Task: estimate the PET-OMat-S+D3(BJ) (machine-learned potential) result for C14H12O8S4 (P-1) (+1.2% uniaxial strain along [100]).
Answer: elastic strain energy 0.033 meV atom⁻¹ and axial stress under uniaxial loading (tensile positive) 0.088 GPa

Q: What does r2SCAN give for Hg3Be5S7Se (P3m1) (+2.4% biaxial strain in the (10-10) plane)?
A: The elastic strain energy is 10.09 meV atom⁻¹ and the direction-averaged in-plane stress σip (positive for tension) is 3.602 GPa.

Task: estimate the N12 result for Pb6SSe4Te (P3m1) (+2.4% biaxial strain in the (0001) plane).
Answer: elastic strain energy 6.753 meV atom⁻¹ and direction-averaged in-plane stress σip (positive for tension) 1.588 GPa

Task: estimate the PET-OMat-S (machine-learned potential) result for rhombohedral HfTaC2 (#166) (biaxially strained by -2% in the (10-10) plane).
Answer: elastic strain energy 17.46 meV atom⁻¹ and direction-averaged in-plane stress σip (positive for tension) -12.19 GPa

Q: What does HSE06 give for rhombohedral K3TeO3F3 (#146) (+3% (0001) biaxial strain, out-of-plane dimension fixed) (remark: doubtful: two programs disagree under PBEsol)?
A: The elastic strain energy is 7.393 meV atom⁻¹.

Q: What does PBEsol give for CaInAlSe4 (I-4) (+1% biaxial strain in the (100) plane)?
A: The elastic strain energy is 0.718 meV atom⁻¹ and the direction-averaged in-plane stress σip (positive for tension) is 0.450 GPa.

Q: What does PET-OMAD-S (machine-learned potential) give for monoclinic Rb2K2AuBr2Cl (#10) (biaxially strained by +1.2% in the (001) plane)?
A: The elastic strain energy is 0.601 meV atom⁻¹ and the direction-averaged in-plane stress σip (positive for tension) is 0.216 GPa.

Q: What does PBEsol give for orthorhombic BaNiO2 (#63) (+2.4% (100) biaxial strain, out-of-plane dimension fixed) (remark: doubtful: two programs disagree under PBEsol)?
A: The elastic strain energy is 10.38 meV atom⁻¹.